Calculated properties

According to DFT (PBEsol), the S_Mo defect in bcc Mo (remark: a doubtful electronic state; this method missed its lab check) has a relaxation volume of -3.6 Å^3, a lowest (most negative or least positive) strain derivative of the formation energy among defect orientations, (110) biaxial tension of 68 meV/%, a largest (most positive or least negative) strain derivative of the formation energy among defect orientations, (110) biaxial tension of 70 meV/%, a minimum ∂E_form/∂ε over orientations, uniaxial tension along [100] with lateral relaxation of 30 meV/% and a strain derivative of the defect formation energy for uniaxial stress along [100] (tensile strain positive), maximum over defect orientations of 32 meV/%.
At the DFT-LDA level, tetragonal (P42/nmc) Hf0.5Zr0.5O2 with Y on 12.5% of the cation sites and Nb on 12.5% of the cation sites (stress-free, one quasi-random Hf12Zr12Y4Nb4O64 cell) (remark: not checked against measurements) shows an average high-frequency dielectric constant ε_∞ of 5.43.
According to HSE06 hybrid DFT, Ni_Mo point defect in suspended monolayer 2H-MoS2 (remark: such values missed their lab check) has an ε(-/2-) − E_v of 2.58 eV, an E_c − ε(-/2-) of -0.35 eV and a vacuum-aligned ε(-1/-2) of -3.80 eV.
At the ωB97M-V/SMD//B3LYP-D4 level, Ge–H bond cleavage in the germanium cluster model GeH2(GeH3)-H by OH⁻ in aqueous solution (reactants plus 3 explicit H2O, etchant conc. 1 M, direct non-adduct route) (remark: this method missed its lab check; no saddle was found, so a constrained structure stands in for it) shows a Gibbs energy of the first transition state relative to the separated reactants (Ge-O forms, Ge-H breaks and H transfer, 25 °C) of 124.3 kJ/mol.
According to ωB97M-V//ωB97X-D3(BJ), gaseous MoOS (name: oxosulfidomolybdenum) (remark: not checked against measurements) has an IE_v of 8.50 eV, an AIE of 8.34 eV, an electron affinity (vertical) of 2.13 eV, an adiabatic electron affinity of 2.42 eV and an anion vertical electron detachment energy (VEDE) of 2.64 eV.
According to HSE06 (partly with r²SCAN force constants) + T-matrix and Boltzmann transport, the Sr_Mg defect in rocksalt MgO (electrically neutral) (remark: the same calculation in r2SCAN missed its lab check) has a threshold defect concentration (10% decrease in lattice thermal conductivity κ_lat, 300 K) of 2.1e+19 cm⁻³ and a threshold defect concentration (50% decrease in lattice thermal conductivity κ_lat, 300 K) of 3.9e+20 cm⁻³.
According to ωB97M-V//ωB97X-D3(BJ), the electron-induced heterolysis TiF3(OH) → TiF3⁺ + OH⁻ in the gas phase (remark: not checked against measurements) has a reaction threshold energy from thermochemistry at 0 K of 12.19 eV.
According to optB88-vdW//rev-vdW-DF2, the reaction Ti(N(CH3)2)* → Ti(CH3NCH2)* + H* on N/Ti-terminated TiN(100) (remark: the same calculation in rev-vdW-DF2 missed its lab check; the barrier may be too low, as DFT didn't follow the whole path; the top lies below the separated reactants or products) has an activation energy from the adsorbed reactant of 0.50 eV.
According to harmonic transition-state theory on RPBE//rev-vdW-DF2, the reaction Si2Cl6* → SiCl2SiCl3* + Cl* on Si-terminated C54-TiSi2(111) (remark: the reactant is unbound in this method, so this means little) has a log10(k_f/s⁻¹) at 200 °C of 3.1, a log10(k_f/s⁻¹) at 300 °C of 4.7 and a log10(k_f/s⁻¹) at 400 °C of 5.9.
According to DFT (PBEsol), the band of the bend of SiH bonded to Ge and two Si (2 modes per cell) at the reacting site after the step Si2H6(g) → Si2H5* + H* (at the two atoms of one dimer (bare Si and bare Ge)) on Si(001)-2×1 with all other surface sites capped by H (in-plane cell area of 2.4 nm²) (remark: the product may have lower forms) has an intensity-weighted centroid of the harmonic frequencies of 586 cm^-1.
At the optB88-vdW//rev-vdW-DF2 level, cleavage of H from the cyclic adsorbate cyclo[C(C(CH2)2)CH(O)CHC(CH)CHCH]*, leaving cyclo[C(C(CH2)2)CH(O)CHC(C)CHCH]* and H*, on Ru(0001) (remark: not checked against measurements) shows a reaction energy E_rxn, non-interacting separate adsorbates of -0.22 eV.
At the r2SCAN meta-GGA level, the Ni_Ga defect in β-Ga2O3 (C2/m, no. 12) (octahedral Ga site, charge -1, 2 unpaired electrons) shows a 5th to 6th shortest Ni–O interatomic distance of 2.13 angstrom and a bond-stretching force constant k between Ni and its 5th through 6th closest O atoms of 1.6 eV/Å².
At the HSE06 hybrid DFT level, interstitial O near the interface of amorphous HfO2 on amorphous InGaZnO4 (3.9 Å into the amorphous HfO2 from interface 1, bonded to 3 Hf + 1 O at charge +2, bonded to 3 Hf at charge -2) (remark: one site in one model) shows a net spin magnetic moment in charge state +1 of 1 μB, a length of the shortest bond formed by the O atom, with O, in the +1 charge state of 1.303 angstrom, an IAO partial charge on O (charge state +1) of -0.25 e and a maximum on-site spin moment from Hirshfeld partitioning, on O, charge state +1 of 0.54 μB.
At the ωB97M-V//ωB97X-D3(BJ) level, gaseous MnMe⁻ (anion of: methylmanganese) shows a spin degeneracy of the electronic ground state of 6.
At the RPBE ΔSCF on r²SCAN+rVV10 geometries level, an N atom (in N2; bonded to N) of reacted N2O (split into N2 (on Ni) and O (on Al and Ni)) on pristine NiAl(110) (θ = 1.08 nm⁻²) (remark: its lab check passed, but had no case like this; other products may be lower) shows an E_B(N 1s) (E_F = 0, calibrated to one experimental line) of 399.14 eV.
At the r2SCAN meta-GGA level, a Zn atom (bonded to 4 O; 2.46 Å from the defect) at an O vacancy holding two H (charge +2; as one H on metal and a hydroxyl; the missing O was bonded to 2 In, 1 Ga and 1 Zn; nearest metals Ga at 2.0 Å, In at 2.2 Å, Zn at 2.5 Å, In at 2.5 Å and Zn at 3.2 Å) in amorphous InGaZnO4 (remark: not checked against measurements; a learned potential made the glass; without the cell's charged background, about 0.2 eV higher per unit of positive charge; with the core hole its sign may differ) shows a Zn 1s BE shift (initial state only) vs. mean Zn BE of the defect-free film of -0.11 eV and an initial-state ΔBE(Zn 1s) vs. the same atom without the defect of 0.23 eV.
At the HSE06 + Boltzmann transport with a constant relaxation time level, 3R-Nb2CS2 (DFT-r2SCAN optimised crystal structure) (remark: the same calculation in r2SCAN missed its lab check on Hall coefficients for a constant mean free path; without dispersion, so weakly bound layers or chains may lie too far apart; the mean Hall coefficient's sign depends on the scattering that is assumed; so anisotropic that a polycrystal's value can lie far from the mean) shows an ordinary low-field Hall coefficient R_H for B ∥ a at 295 K (negative for electrons) of 2.25 ×10⁻¹⁰ m³/C, an ordinary Hall resistivity per unit field ρ_H/B at 295 K for weak B along c (negative for electron-like conduction) of -2.33 ×10⁻¹⁰ m³/C and an ordinary ⟨R_H⟩ (295 K, B → 0, orientation average) of 0.722 ×10⁻¹⁰ m³/C.
At the HSE06 hybrid DFT level, wurtzite Al0.67Sc0.33N with Zn on 8.33% of the cation sites and Hf on 8.33% of the cation sites (stress-free, one quasi-random Al24Sc16Hf4Zn4N48 cell) (remark: this method missed its lab check) shows a calculated bandgap (counting any defect levels) of 3.42 eV.
At the r²SCAN+rVV10 on rescaled rev-vdW-DF2 geometries level, Hf_Si in TaSi2(10-12) (Si termination, depth 1.9 Å) (remark: the same calculation in rev-vdW-DF2 missed its lab check on pure metals) shows a substitutional formation energy E_form (Hf supplied by solid hafnium, Si removed to solid silicon) of 1.81 eV and an energy of segregation from the corresponding site 4.2 Å deep to this site (negative if favorable) of 0.20 eV.
At the a mean-field microkinetic model on r²SCAN+rVV10//rev-vdW-DF2 (worse than guessing on published processes) level, thermal ALD of Ni2Si on Ni-terminated δ-Ni2Si(100) (axes b < a < c) from Ni(tmeda)Cl2, then SiH3CH3 (doses: 10 Pa for 2 s then 100 Pa for 10 s, with 5 s purges, tmeda: tetramethylethylenediamine) (remark: this model missed its lab check; growth from the precursor alone may be false; the model has no sink for the precursor's carbon, so any that stays limits growth; some by-products' volatility is assumed; the precursor may be bound too weakly, as this method favours another spin; saturation is unsure, as dense layers rebuild the surface; unlimited, CVD-like growth from an endless supply of gas, off the film's composition, with solid C favoured; the amount may depend on the film's assumed reach) shows a net number of Ni atoms deposited per unit area per cycle at 400 °C of 36 atoms/nm² and a net number of Si atoms deposited per unit area per cycle at 400 °C of 72 atoms/nm².
According to ωB97M-V//ωB97X-D3(BJ), gaseous ScS (name: scandium monosulfide) (remark: not checked against measurements) has an IE_v of 6.56 eV, an AIE of 6.54 eV, an electron affinity (vertical) of 1.60 eV, an adiabatic electron affinity of 1.66 eV and an anion vertical electron detachment energy (VEDE) of 1.69 eV.
According to r²SCAN+rVV10, Cu(110) slab, initially bare, with F surface coverage of 11.2 atoms per square nanometre (surface area of 0.72 nm² per cell) (remark: a rebuilt layer, which a real surface needn't reach) has a n_bb,broken per simulation cell of 11.
According to LAK, Li2CuP (P63/mmc, no. 194) (DFT-r2SCAN optimised crystal structure) has an areal ballistic conductance for transport normal to the (0001) plane of 0.0638 ×10¹⁵ S/m², an areal ballistic conductance for transport normal to the (10-10) plane of 0.159 ×10¹⁵ S/m², an areal ballistic conductance for transport normal to the (11-20) plane of 0.159 ×10¹⁵ S/m² and an areal ballistic conductance for transport normal to the (10-11) plane of 0.149 ×10¹⁵ S/m².
At the r²SCAN+rVV10 level, a shorted capacitor of polar (Pca21) Hf0.5Zr0.5O2 (001) between B-ended TiB2(0001) electrodes (8 cation planes thick, ordered alloy, AlB2-type TiB2 strained to fit the film, abrupt single-domain model, polarization counted from cubic fluorite, at the interface that the polarization points away from) (remark: not checked against measurements) shows an interfacial separation (outermost film cations to first electrode plane) of 2.58 angstrom, a first-layer buckling of the electrode of 0.29 angstrom, a Bader charge per unit area of the electrode half nearer the interface of 4.42 e/nm², an average atoms-in-molecules (AIM) charge q(O) of the film's outermost oxygen of -1.49 e and a z(outermost O) − z(outermost cations) in the film (z pointing outward) of 1.40 angstrom.
According to ωB97M-V/SMD//B3LYP-D4 with no outer waters, GaBr(H2O)5²⁺ (aq) (singlet state, octahedral geometry) has a HOMO energy of -10.333 eV, an orbital energy of the possibly diffuse LUMO of 0.080 eV, an implicit-solvent free energy of solvation of -1012.2 kJ/mol and a dipole moment in the center-of-mass frame of 18.12 D.
At the one-shot HSE06 on r²SCAN+rVV10 orbitals and geometries level, an unsupported (111) nanosheet comprising 5 cationic layers of orthorhombic Pbcn-ZrO2 (indexing cell 5.0 Å × 5.6 Å × 5.2 Å, H2O uptake of 2 per 48 Å² per side) (remark: not checked against measurements; the Pbcn crystal isn't quite a minimum; it may have no barrier to the lower form; sensitive to the arrangement of H; only metastable; the k-mesh can miss a band edge) shows a mean electron affinity χ of the two faces, referenced to the bulk conduction band minimum of 2.02 eV.
According to PBEsol ΔSCF on r²SCAN+rVV10 geometries, a C atom (bonded to 3 H and C; one of 2 alike) of intact adsorbed acetone on bare RuAl(110) (coverage 1.00 per nm²) (remark: its lab check passed, but had no case like this) has an E_B(C 1s) (E_F = 0, calibrated to one experimental line) of 284.52 eV.
At the HSE06 hybrid DFT level, O vacancy with added H near the amorphous SiO2/amorphous InGaZnO4 interface (model 2) (2.3 angstroms inside the InGaZnO4 (amorphous) from interface 1) (remark: one site in one model; the passivant doesn't stay bonded at the defect) shows a net spin magnetic moment in charge state +3 of 0.00 μB, a nearest-neighbour distance of the H atom (H–O), q = +3 of 0.970 angstrom and an IAO partial charge on H (charge state +3) of 0.40 e.
At the PBEsol on rescaled r²SCAN geometries level, an isolated 2.19 nm thick (100) slab of PtAl (P213, no. 198) (thickness: 18 atomic layers, termination on both faces: Al/Pt cut 0.92 Å above the next Al/Pt layer, temperature: 300 K, current direction: more conductive in-plane <100>) (remark: not checked against measurements) shows a ballistic-limit G/W (chemical potential shift Δμ = -0.2 eV) of 7.21 G₀/nm, a ballistic-limit G/W (chemical potential shift Δμ = -0.1 eV) of 6.34 G₀/nm, a ballistic-limit G/W (chemical potential shift Δμ = +0.1 eV) of 5.27 G₀/nm and a ballistic-limit G/W (chemical potential shift Δμ = +0.2 eV) of 6.18 G₀/nm.
According to DD-r²SCAN, a F_O-N_O pair in rutile GeO2 (P42/mnm, no. 136) (lowest-energy configuration for each charge state) (remark: the supercell may bias an open shell's anisotropy; not checked against measurements) has a change in formation energy per unit tensile biaxial strain in the (001) plane for charge state +1 with the Fermi level at the valence band maximum of -63 meV/% and a strain coefficient of the formation energy for uniaxial stress along [100], tension positive, charge state q = +1, E_F = VBM of -16 meV/%.
According to B3LYP-D4/C-PCM, hydrolysis of Si(OH)2F–OSi(OH)3 (a cluster mimicking SiO2) at the Si–O bond promoted by H2SO4(aq) (3 extra explicit H2O, [preassociated etchant] = 1 M, associative mechanism) (remark: this method missed its lab check) has a free energy difference at 25 °C between the two points that fix the ωB97M-V barrier (upper minus lower) of 53.4 kJ/mol.
At the HSE06-D3(BJ)//r²SCAN+rVV10 level, the etch step *OH + *OH → *O + H2O(g) (H2O forming from OH and a neighbouring OH; once the site has reacted with 2 HF) on clean surface of amorphous HfO2 (surface area of 1.19 nm² per cell) (remark: not checked against measurements; a better way to the gas may need less; one patch of a glass that a learned potential made) shows a desorption energy of the gaseous reaction product of 1.02 eV.